Simulation summary

| Formula | Space group | System | Theory | Remark | Result |
|---|---|---|---|---|---|
| interstitial hydrogen near the SiO2-on-Si0.5Ge0.5(001) interface, Si0.5Ge0.5 strained to Si | - | 1.1 Å from interface 2 in a-SiO2, bonded to 2 Si for q = +1 and to 1 Si for q = -1 | HSE06 | one site in one model; its rebonding leaves an atom further out short of a bond; its depth differs with its charge | total spin magnetisation in charge state -1 0.00 μB; nearest-neighbour distance of the H atom (H–Si), q = -1 1.530 Å; intrinsic atomic orbital charge, H atom, q = -1 -0.18 e |
| wurtzite GaN | P63mc | Be on Ga's site next to P on N's site, in its lowest form at each charge | DD-r²SCAN | not checked against measurements | P_min (q = +1, EF at VBM), lowest principal value of the elastic dipole tensor Pij (P > 0 for expansion) -3.2 eV; intermediate principal value of the force dipole tensor (elastic dipole, positive for dilation of the crystal) in the +1 charge state, EF at the valence band top 12.0 eV; largest eigenvalue of the defect force-dipole tensor at charge +1, with the Fermi level at the valence band edge (positive when the defect expands the lattice) 19.0 eV |
| TaAs | I41md | free-standing 0.59 nm thick (001) film, 4 atomic layers, unlike faces with the top one Ta-terminated, with 8.4 H atoms/nm² adsorbed in an ordered layer on the top face, 300 K, current along the less conductive in-plane <100> axis | r2SCAN | not checked against measurements; magnetic here, unlike the bulk, perhaps spuriously; functionals differ widely on its moments | Sharvin conductance per width GSh/W at a Fermi-level offset of -0.2 eV 3.37 G₀/nm; Sharvin conductance per width GSh/W at a Fermi-level offset of -0.1 eV 2.82 G₀/nm; Sharvin conductance per width GSh/W at a Fermi-level offset of +0.1 eV 2.05 G₀/nm; Sharvin conductance per width GSh/W at a Fermi-level offset of +0.2 eV 2.15 G₀/nm |
| (101) face of α-cristobalite (SiO2) bearing 4.9 single silanols (≡Si–OH) per square nanometre | - | reaction O-H* + SiMe2(OMe)2 → O-SiMe2(OMe)* + MeOH (first ligand exchange), 1.63 nm² surface cell | r²SCAN+rVV10 | not checked against measurements | ΔE_ads of the pre-reaction complex (negative when bound) -0.97 eV; ΔE from infinitely separated reactants to infinitely separated products -0.50 eV; ΔE from infinitely separated reactants to infinitely separated products for the best of the sites tested -0.65 eV; reaction energy from isolated reactants to adsorbed products (before desorption) -1.16 eV; E_des of the gas-phase product 0.66 eV |
| gaseous SeO3 | - | name: selenium trioxide | binary-encounter-Bethe (BEB) theory on Hartree-Fock orbitals with an ωB97M-V threshold | not checked against measurements | electron-impact ionization rate constant (Maxwellian EEDF, Te = 2 eV) 2.4e-17 m³/s; electron-impact ionization rate constant (Maxwellian EEDF, Te = 3 eV) 3.6e-16 m³/s; electron-impact ionization rate constant (Maxwellian EEDF, Te = 5 eV) 3.8e-15 m³/s; electron-impact ionization rate constant (Maxwellian EEDF, Te = 10 eV) 2.9e-14 m³/s |
| clean (0001)-oriented α-Al2O3 surface | - | C atom (bonded to 3 F and C; one of 2 alike) of intact adsorbed hexafluoroacetylacetone (enol), coverage 0.73 × 10¹⁴ cm⁻² | r²SCAN ΔSCF on r²SCAN+rVV10 geometries | not checked against measurements; at best metastable, as a reacted form is lower; a bond of the surface opens | initial-state part of the C 1s shift (relative to C bonded to 3 F and C in gaseous Hhfac, a mean over 2 such atoms) 0.29 eV |
| HfSiO4 | I41/amd | Fe on Hf's site, net spin 7 μB at charge +1 and 6 μB at charge 0, in a metastable form at charge 0 | r2SCAN | one charge would lose its carrier to a band; depends on the cell's size; this method missed its lab check | donor level (+1/0) above Ev -0.16 eV; donor level (+1/0) below Ec 6.15 eV |
| SiCl2(CH3)2···AlH(CH3)2 product complex formed by gas-phase ligand exchange between SiHCl2CH3 and Al(CH3)3 | - | spin singlet | ωB97X-D3(BJ) | - | Si–H distance (bond broken in the reaction) 3.20 Å; Si–H Mayer BO (bond cleaved in the reaction) 0.03; Al–C distance (bond broken in the reaction) 4.14 Å; Al–C Mayer BO (bond cleaved in the reaction) 0.00; Si–C separation for the bond created by the reaction 1.84 Å; Mayer bond order (MBO) of the Si–C bond created during the reaction 1.19 |
| MoSi2 | I4/mmm | Zr migration by the vacancy mechanism, on Mo's site, paired with a vacancy of Mo | r2SCAN | not checked against measurements; an upper bound; activation energies built on it missed their lab check | migration energy in the (001) plane 6.12 eV; energy of the highest solute–vacancy exchange transition state above the lowest-energy solute–vacancy pair 3.79 eV |
| reaction Ru(CH2CHCHCH2)(PhEt)* → Ru(PhEt)* + CH2CHCHCH2* on Ru(0001) precovered with 7.5 CO per nm² | - | 1.59 nm² cell, PhEt: ethylbenzene | r²SCAN+rVV10//rev-vdW-DF2 | the same calculation in rev-vdW-DF2 missed its lab check on clean surfaces' barriers; an adsorbate's ring lies on the surface, and has nearly left its metal; an adsorbed state may be short-lived; a lower path may have been missed; only an estimate, as no saddle converged | energy barrier for the surface reaction from the adsorbed initial state 2.33 eV |
| a-In-Ga-O (cation ratio In:Ga = 1:1) | - | O atom (bonded to 1 In and 2 Ga; 1.74 Å from the defect) at an O vacancy holding two H (charge +2; as one H on metal and a hydroxyl; the missing O was bonded to 3 Ga; nearest metals Ga at 1.9 Å, Ga at 2.0 Å, Ga at 2.4 Å, In at 3.3 Å and Ga at 3.3 Å) | r2SCAN | not checked against measurements; a learned potential made the glass; without the cell's charged background, about 0.2 eV higher per unit of positive charge; with the core hole its sign may differ | initial-state O 1s core-level shift (CLS) from the mean O binding energy in the defect-free film 0.00 eV; initial-state chemical shift of the O 1s XPS binding energy from the same atom's defect-free value 0.42 eV |
| α-tin(II) oxide | - | nitrogen on the oxygen site (NO), charge -1, S4 but nearly D2d symmetry, atom: the defect's N, with 4 Sn as neighbours | r2SCAN | - | on-site IFC along the stiffest principal axis (rest of the lattice fixed) 14.3 eV/Å²; on-site force constant along the intermediate principal axis (all other atoms fixed) 14.1 eV/Å²; lowest eigenvalue of the single-atom Hessian (all other atoms frozen) 10.5 eV/Å² |